Simulation summary

Tm2Fe12P7 in P-6
functional: r²SCAN
ρ: 7.84 g/cm^3